Simulation summary

cubic ZrH2 by r2SCAN -> E_f -0.6 eV/atom [measured: ZrH2 (I4/mmm): formation enthalpy -169 kJ/mol (single crystal, 298 K)]